{"formula": "hexagonal MoC", "sg": "No. 187", "case": "F_i, alternative low-energy site, F kicks out a host C atom and occupies its site, coordinated by 6 Mo and 3 C, 0.43 Å from the nearest ideal C position, with host C displaced off-lattice", "xc": "r²SCAN+rVV10 on rescaled r²SCAN geometries", "remark": "not checked against measurements", "relative energy E_rel with respect to the site most favoured by r2SCAN (F with 3 Mo and 6 C neighbours, no zero-point correction) [eV]": 0.12}
{"formula": "tetragonal Ti2N", "sg": "No. 136", "case": "Ar_i, other low-energy Ar position, 8 Ti + 4 N coordination, distance to nearest ideal Ti site 1.93 Å", "xc": "r²SCAN+rVV10 on rescaled r²SCAN geometries", "remark": "not checked against measurements", "relative energy E_rel with respect to the site most favoured by r2SCAN (Ar with 6 Ti and 6 N neighbours, no zero-point correction) [eV]": 0.03}
{"formula": "tetragonal NbAl3", "sg": "No. 139", "case": "Cl_i, other low-energy Cl position, 3 Al + 2 Nb coordination, distance to nearest ideal Al site 1.35 Å", "xc": "r2SCAN", "remark": "not checked against measurements", "relative energy E_rel with respect to the site most favoured by r2SCAN (Cl with 5 Al and 1 Nb neighbours, no zero-point correction) [eV]": 0.06}
{"formula": "Ni2Si", "sg": "Pnma", "case": "interstitial Br, another low site, Br takes a site of Si and pushes that atom out, Br next to 10 Ni and 1 Si, one Si atom moved from its own site to a site of Ni, host Ni displaced off the lattice sites, 0.19 Å from the nearest ideal Si site", "xc": "RPBE on rescaled r²SCAN geometries", "remark": "not checked against measurements; the whole cell distorts with the interstitial, so it may depend much on the cell's size; the small cell strains the interstitial, raising its energy", "energy difference from r2SCAN's most stable Br site with 9 Ni plus 1 Si neighbors and off-lattice host Si/Ni, excluding ZPE [eV]": 0.06}
{"formula": "cubic Ni", "sg": "No. 225", "case": "I_i, FM, another low-lying configuration, I replaces one Ni and ejects it, 12-fold Ni coordination of I, host Ni off-lattice, 0.36 Å from the nearest perfect-lattice Ni site", "xc": "r²SCAN on rescaled RPBE geometries", "remark": "not checked against measurements; the lowest interstitial has a host atom off its site, which may take a high barrier to reach; the small cell strains the interstitial, raising its energy; this functional tends to overestimate metals' moments", "site energy relative to the RPBE minimum, which has I neighbouring 12 Ni and displaced host Ni, without zero-point correction [eV]": 0.18}